Calculated properties

N12 predicts that rubidium magnesium bismuth chloride (RbMgBiCl₆) (space group P312) (3 GPa) has an onset of strong absorption (10 per μm) of 4.257 eV, a reflectance at 589 nm of 11.02 %, a refractive index at 589 nm of 1.994, an extinction coefficient at 589 nm of 0.000, a refractive index at 193 nm of 1.238 and an extinction coefficient at 193 nm of 0.801.
r2SCAN meta-GGA gives the Ag-Co-Al compound Ag₅CoAl₄ (space group P4/mmm) a volume of 15.9 Å³ per atom.
r2SCAN+rVV10 predicts that In2GeF4 (space group I4/mmm) has a calculated band gap of 0.57 eV.
r2SCAN meta-GGA predicts that L12 Fe₃Pt (space group Pm3̄m) (remark: doubtful: it includes the strain energy of another functional's geometry) has an energy relative to the P2/m structure of 7.69 meV/atom.
MS-B86bl gives the Ti-Rh-Al compound TiRh₄Al₅ (space group P4/mmm) (-2.25% equibiaxial strain in (001), other strain components zero) a density of states within about 0.2 eV of the Fermi level of 0.309 states/eV per atom, an energy relative to the unstrained cell of 20.25 meV/atom and a mean in-plane stress, positive in tension of -10.44 GPa.
r2SCAN+D3(BJ) predicts that ordered GaTe₀.₃₇₅Se₀.₆₂₅ (space group P3m1) has a lattice constant a of 3.877 Å, a lattice constant c of 32.76 Å, a density of 5.202 g/cm³, a mean distance to the nearest neighbour of 2.482 Å, a shortest distance from Te to its first shell of neighbours of 2.610 Å and a longest distance from Te to its first shell of neighbours of 2.612 Å.
r2SCAN-L gives the Ba-Cu-Zn compound BaCuZn₂ (space group Cmcm) (remark: doubtful: the average over energy may be far from the value at the Fermi level itself, and can even change the other way) a density of states within about 0.2 eV of the Fermi level of 0.491 states/eV per atom.
PET-OMAD-S (machine-learned potential) predicts that YHgSTe (space group R3̄m) (remark: doubtful: it includes the strain energy of another functional's geometry) has a formation energy of -1.08 eV per atom.
rev-vdW-DF2 gives cobalt sulfide (Co₂S) (space group Cmcm) a volume of 13.8 Å³ per atom.
rSCAN gives In₃Al₃As₄Bi₂ (space group Cm) (remark: doubtful: it includes the strain energy of another functional's geometry) a formation energy of -0.27 eV per atom.
TM predicts that Ca₂Si₃O₈ (space group C2/m) (remark: doubtful: it includes the strain energy of another functional's geometry) has a formation energy of -2.96 eV per atom.
r2SCAN meta-GGA gives the Au-Ag-Bi compound Au₂Ag₆Bi (space group Immm) a density of 12.27 g/cm³, a mean distance to the nearest neighbour of 2.854 Å and a shortest distance from Bi to its first shell of neighbours of 3.034 Å.
HISS gives Cu4Zn3 (space group Immm) (at 7.5 GPa) a volume of 12.1 Å³ per atom.
DFT (PBEsol) predicts that aluminum zirconium tantalum nitride (Al₂ZrTaN₄) (space group P2/m) has a formation energy of -1.33 eV per atom.
SevenNet-l3i5 (machine-learned potential) predicts that Ga2GeO (space group I-42d) (remark: doubtful: it relaxed to a cell whose proportions differ from the given one's by over 8%) has a volume of 17.6 Å³ per atom.
rev-vdW-DF2 predicts that molybdenum rhenium selenide (MoReSe₄) (space group P2₁/m) has a formation energy of -0.42 eV per atom.
PET-OMat-S (machine-learned potential) predicts that the Ta-Co-Cu compound TaCo₄Cu (space group F4̄3m) (+3% (001) biaxial strain) has an energy relative to the unstrained cell of 16.64 meV/atom and a mean in-plane stress, positive in tension of 7.096 GPa.
r2SCAN meta-GGA gives gadolinium manganese ruthenium germanide (GdMnRuGe₂) (space group I4̄m2) (+2% (001) biaxial strain) a net magnetic moment of 0.87 μB per atom.
SevenNet-0+D3(BJ) (machine-learned potential) predicts that Rb2CsNbO4 (space group I-42m) (remark: without LO-TO splitting) has a highest zone-center phonon frequency of 782 cm⁻¹.
BEEF-vdW gives SrCa2YTe4 (space group P2/m) a formation energy of -1.57 eV per atom.
MACE-MPA-0 (machine-learned potential) gives the Mn-Fe compound Mn₄Fe (space group I4/m) (remark: doubtful: it relaxed to a cell whose proportions differ from the given one's by over 8%) an elastic constant C44 of 145.0 GPa, a Poisson's ratio (Hill average) of 0.247, a longitudinal speed of sound in a polycrystal of 5.196 km/s, a transverse speed of sound in a polycrystal of 3.012 km/s and an elastic Debye temperature of 447.2 K.
MACE-MPA-0+D3(BJ) (machine-learned potential) gives stannous oxide (space group Pmn2₁) (shear strain of +1.8% between the [001] and [010] directions) an energy relative to the unstrained cell of 0.193 meV/atom and a shear stress of 0.181 GPa.
GW (G0W0 from HSE06) predicts that zinc yttrium oxide (Zn₃Y₂O₆) (space group R3m) has a calculated smallest direct gap of 3.550 eV.
PBEsol+DMFT gives Zr₂VS₄Se₂ (space group P3m1) a calculated band gap of 0.00 eV.